Calculated properties

When glassy yttrium zirconium hafnium oxide (Zr/(Y+Zr+Hf) = 0.43, Hf/(Y+Zr+Hf) = 0.14) is calculated with r2SCAN+rVV10 (remark: a learned potential made the glass), the harmonic heat capacity (500 K) is 0.480 J/(g K) and the harmonic heat capacity (600 K) is 0.494 J/(g K).
We ran r2SCAN+rVV10 on glassy AlSiON (32.6 at.% Al, 10.9 at.% Si, 28.3 at.% O and 28.3 at.% N) (remark: a learned potential made the glass) and found that its harmonic heat capacity (100 K) is 0.197 J/(g K), its harmonic heat capacity (150 K) is 0.365 J/(g K), its harmonic heat capacity (200 K) is 0.519 J/(g K), its harmonic heat capacity (250 K) is 0.648 J/(g K), its harmonic heat capacity (300 K) is 0.753 J/(g K) and its harmonic heat capacity (400 K) is 0.903 J/(g K).
We ran r2SCAN+rVV10 on glassy zirconium tantalum hafnium oxide (Ta/(Zr+Ta+Hf) = 0.34, Hf/(Zr+Ta+Hf) = 0.23) (remark: a learned potential made the glass) and found that its harmonic heat capacity (100 K) is 0.138 J/(g K), its harmonic heat capacity (150 K) is 0.208 J/(g K), its harmonic heat capacity (200 K) is 0.263 J/(g K), its harmonic heat capacity (250 K) is 0.305 J/(g K), its harmonic heat capacity (300 K) is 0.335 J/(g K) and its harmonic heat capacity (400 K) is 0.375 J/(g K).
When amorphous Al77La23 oxynitride with 24% N is calculated with r2SCAN+rVV10 (remark: a learned potential made the glass), the harmonic heat capacity (100 K) is 0.192 J/(g K), the harmonic heat capacity (150 K) is 0.307 J/(g K), the harmonic heat capacity (200 K) is 0.404 J/(g K), the harmonic heat capacity (250 K) is 0.482 J/(g K), the harmonic heat capacity (300 K) is 0.544 J/(g K) and the harmonic heat capacity (400 K) is 0.627 J/(g K).
We ran r2SCAN+rVV10 on glassy aluminum magnesium germanium silicon oxide (Mg/(Al+Mg+Ge+Si) = 0.17, Ge/(Al+Mg+Ge+Si) = 0.14, Si/(Al+Mg+Ge+Si) = 0.08) (remark: a learned potential made the glass) and found that its harmonic heat capacity (500 K) is 0.918 J/(g K) and its harmonic heat capacity (600 K) is 0.966 J/(g K).
When amorphous B60H34Si6 at 1.976 g/cm³ is calculated with r2SCAN+rVV10 (remark: a learned potential made the glass), the harmonic heat capacity (500 K) is 1.86 J/(g K) and the harmonic heat capacity (600 K) is 2.06 J/(g K).
When melt-quenched amorphous Fe–Zr–Co (67 at.% Fe, 20 at.% Zr and 13 at.% Co) is calculated with r2SCAN meta-GGA (remark: a learned potential made the glass), the harmonic heat capacity (500 K) is 0.383 J/(g K) and the harmonic heat capacity (600 K) is 0.386 J/(g K).
When glassy zirconium hafnium lutetium oxide (Hf/(Zr+Hf+Lu) = 0.38, Lu/(Zr+Hf+Lu) = 0.08) is calculated with r2SCAN+rVV10 (remark: a learned potential made the glass), the harmonic heat capacity (500 K) is 0.407 J/(g K) and the harmonic heat capacity (600 K) is 0.421 J/(g K).
When glassy SiAlON (26.4 at.% Si, 13 at.% Al, 36.9 at.% O and 23.6 at.% N) is calculated with r2SCAN+rVV10 (remark: a learned potential made the glass), the harmonic heat capacity (500 K) is 0.978 J/(g K) and the harmonic heat capacity (600 K) is 1.04 J/(g K).
We ran r2SCAN+rVV10 on glassy Ge–Te–S (19 at.% Ge, 47 at.% Te and 34 at.% S) (remark: a learned potential made the glass) and found that its harmonic heat capacity (500 K) is 0.286 J/(g K) and its harmonic heat capacity (600 K) is 0.289 J/(g K).
We ran r2SCAN+rVV10 on glassy silicon boron oxide (B/(Si+B) = 0.36) (remark: a learned potential made the glass) and found that its harmonic heat capacity (500 K) is 1.04 J/(g K) and its harmonic heat capacity (600 K) is 1.12 J/(g K).
We ran r2SCAN+rVV10 on glassy indium zinc tungsten gallium oxide (Zn/(In+Zn+W+Ga) = 0.27, W/(In+Zn+W+Ga) = 0.16, Ga/(In+Zn+W+Ga) = 0.1) (remark: a learned potential made the glass) and found that its harmonic heat capacity (100 K) is 0.176 J/(g K), its harmonic heat capacity (150 K) is 0.249 J/(g K), its harmonic heat capacity (200 K) is 0.305 J/(g K), its harmonic heat capacity (250 K) is 0.346 J/(g K), its harmonic heat capacity (300 K) is 0.376 J/(g K) and its harmonic heat capacity (400 K) is 0.415 J/(g K).
When glassy ITZO (Sn:In:Zn = 45:42:13) is calculated with r2SCAN+rVV10 (remark: a learned potential made the glass), the harmonic heat capacity (100 K) is 0.167 J/(g K), the harmonic heat capacity (150 K) is 0.243 J/(g K), the harmonic heat capacity (200 K) is 0.302 J/(g K), the harmonic heat capacity (250 K) is 0.345 J/(g K), the harmonic heat capacity (300 K) is 0.377 J/(g K) and the harmonic heat capacity (400 K) is 0.416 J/(g K).
When amorphous Ge30Te38Se32 is calculated with r2SCAN+rVV10 (remark: a learned potential made the glass), the harmonic heat capacity (500 K) is 0.257 J/(g K) and the harmonic heat capacity (600 K) is 0.258 J/(g K).
We ran r2SCAN+rVV10 on glassy aluminum lanthanum yttrium titanium oxide (La/(Al+La+Y+Ti) = 0.3, Y/(Al+La+Y+Ti) = 0.13, Ti/(Al+La+Y+Ti) = 0.07) (remark: a learned potential made the glass) and found that its harmonic heat capacity (500 K) is 0.585 J/(g K) and its harmonic heat capacity (600 K) is 0.608 J/(g K).
We ran r2SCAN+rVV10 on glassy tantalum silicon titanium oxide (Si/(Ta+Si+Ti) = 0.21, Ti/(Ta+Si+Ti) = 0.07) (remark: a learned potential made the glass) and found that its harmonic heat capacity (500 K) is 0.406 J/(g K) and its harmonic heat capacity (600 K) is 0.424 J/(g K).
When amorphous Co44Fe38Ta11Zr7 is calculated with r2SCAN meta-GGA (remark: a learned potential made the glass; some cells are partly ordered), the harmonic heat capacity (100 K) is 0.199 J/(g K), the harmonic heat capacity (150 K) is 0.260 J/(g K), the harmonic heat capacity (200 K) is 0.289 J/(g K), the harmonic heat capacity (250 K) is 0.305 J/(g K), the harmonic heat capacity (300 K) is 0.315 J/(g K) and the harmonic heat capacity (400 K) is 0.325 J/(g K).
We ran r2SCAN+rVV10 on glassy Si$_{0.64}$N$_{0.36}$:H (50 at.% H, ρ = 1.859 g/cm³) (remark: a learned potential made the glass) and found that its harmonic heat capacity (500 K) is 1.36 J/(g K) and its harmonic heat capacity (600 K) is 1.48 J/(g K).
When glassy SiCaON (27.9 at.% Si, 10.8 at.% Ca, 50.9 at.% O and 10.4 at.% N) is calculated with r2SCAN+rVV10 (remark: a learned potential made the glass), the harmonic heat capacity (500 K) is 0.926 J/(g K) and the harmonic heat capacity (600 K) is 0.981 J/(g K).
When glassy Si$_{0.152}$C$_{0.674}$N$_{0.174}$:H (8 at.% H, ρ = 2.370 g/cm³) is calculated with r2SCAN+rVV10 (remark: a learned potential made the glass), the harmonic heat capacity (100 K) is 0.170 J/(g K), the harmonic heat capacity (150 K) is 0.328 J/(g K), the harmonic heat capacity (200 K) is 0.489 J/(g K), the harmonic heat capacity (250 K) is 0.642 J/(g K), the harmonic heat capacity (300 K) is 0.781 J/(g K) and the harmonic heat capacity (400 K) is 1.01 J/(g K).
We ran r2SCAN+rVV10 on glassy strontium zirconium oxide (Zr/(Sr+Zr) = 0.5) (remark: a learned potential made the glass) and found that its harmonic heat capacity (100 K) is 0.206 J/(g K), its harmonic heat capacity (150 K) is 0.299 J/(g K), its harmonic heat capacity (200 K) is 0.365 J/(g K), its harmonic heat capacity (250 K) is 0.412 J/(g K), its harmonic heat capacity (300 K) is 0.444 J/(g K) and its harmonic heat capacity (400 K) is 0.483 J/(g K).
When amorphous Hf51La37Ti12 oxide is calculated with r2SCAN+rVV10 (remark: a learned potential made the glass), the harmonic heat capacity (100 K) is 0.142 J/(g K), the harmonic heat capacity (150 K) is 0.205 J/(g K), the harmonic heat capacity (200 K) is 0.253 J/(g K), the harmonic heat capacity (250 K) is 0.287 J/(g K), the harmonic heat capacity (300 K) is 0.312 J/(g K) and the harmonic heat capacity (400 K) is 0.342 J/(g K).
We ran r2SCAN+rVV10 on glassy tantalum silicon oxide (Si/(Ta+Si) = 0.18) (remark: a learned potential made the glass) and found that its harmonic heat capacity (500 K) is 0.381 J/(g K) and its harmonic heat capacity (600 K) is 0.397 J/(g K).
We ran r2SCAN+rVV10 on glassy SiCN (atomic ratio Si:C:N = 39:25:36, ρ = 3.017 g/cm³) (remark: a learned potential made the glass) and found that its harmonic heat capacity (100 K) is 0.153 J/(g K), its harmonic heat capacity (150 K) is 0.311 J/(g K), its harmonic heat capacity (200 K) is 0.462 J/(g K), its harmonic heat capacity (250 K) is 0.597 J/(g K), its harmonic heat capacity (300 K) is 0.711 J/(g K) and its harmonic heat capacity (400 K) is 0.883 J/(g K).
We ran r2SCAN+rVV10 on glassy silicon aluminum magnesium oxide (Al/(Si+Al+Mg) = 0.31, Mg/(Si+Al+Mg) = 0.23) (remark: a learned potential made the glass) and found that its harmonic heat capacity (500 K) is 1.01 J/(g K) and its harmonic heat capacity (600 K) is 1.06 J/(g K).
When glassy Si:H (49 at.% H, ρ = 1.760 g/cm³) is calculated with r2SCAN+rVV10 (remark: a learned potential made the glass), the harmonic heat capacity (500 K) is 1.23 J/(g K) and the harmonic heat capacity (600 K) is 1.30 J/(g K).
When amorphous In54Sn24Zn14Si8 oxide is calculated with r2SCAN+rVV10 (remark: a learned potential made the glass), the harmonic heat capacity (500 K) is 0.455 J/(g K) and the harmonic heat capacity (600 K) is 0.469 J/(g K).
When amorphous Hf85Si10Ta5 oxide is calculated with r2SCAN+rVV10 (remark: a learned potential made the glass), the harmonic heat capacity (500 K) is 0.339 J/(g K) and the harmonic heat capacity (600 K) is 0.352 J/(g K).
We ran r2SCAN+rVV10 on glassy aluminum scandium oxide (Al$_{0.67}$Sc$_{0.33}$O$_{1.5}$) (remark: a learned potential made the glass) and found that its harmonic heat capacity (500 K) is 0.933 J/(g K) and its harmonic heat capacity (600 K) is 0.977 J/(g K).
We ran r2SCAN+rVV10 on amorphous Ge22As14Se53Te11 (remark: a learned potential made the glass) and found that its harmonic heat capacity (500 K) is 0.297 J/(g K) and its harmonic heat capacity (600 K) is 0.299 J/(g K).
When glassy Ge–As–Te–Se (10 at.% Ge, 5 at.% As, 40 at.% Te and 45 at.% Se) is calculated with r2SCAN+rVV10 (remark: a learned potential made the glass), the harmonic heat capacity (100 K) is 0.194 J/(g K), the harmonic heat capacity (150 K) is 0.222 J/(g K), the harmonic heat capacity (200 K) is 0.235 J/(g K), the harmonic heat capacity (250 K) is 0.242 J/(g K), the harmonic heat capacity (300 K) is 0.246 J/(g K) and the harmonic heat capacity (400 K) is 0.250 J/(g K).
When glassy aluminum hafnium oxide (Hf/(Al+Hf) = 0.22) is calculated with r2SCAN+rVV10 (remark: a learned potential made the glass), the harmonic heat capacity (500 K) is 0.639 J/(g K) and the harmonic heat capacity (600 K) is 0.670 J/(g K).